NiFe₂ [No. 139], 4.5 GPa by DFT (PBE) -> lattice constant a 2.472 Å, lattice constant c 11.04 Å, density 8.389 g/cm³, mean distance to the nearest neighbour 2.472 Å, shortest distance from Ni to its first shell of neighbours 2.472 Å, longest distance from Ni to its first shell of neighbours 2.507 Å
cubic potassium hexachlorotellurate [No. 225] by DFT (PBEsol) -> mean electron mass 0.51 m_e
Fe₃Ca₂Ba₂HgO₈ [No. 123] by DFT (PBEsol) -> density 6.190 g/cm³, mean distance to the nearest neighbour 2.106 Å, lattice constant a 3.798 Å, lattice constant c 15.83 Å, mean distance from the Fe site to its 4 nearest neighbours 1.899 Å
LiCuInS3 [Imm2] by DFT (PBE) -> lattice constant a 3.601 Å, lattice constant b 4.506 Å, lattice constant c 14.24 Å, density 4.045 g/cm³, mean distance to the nearest neighbour 2.392 Å, shortest distance from Cu to its first shell of neighbours 2.267 Å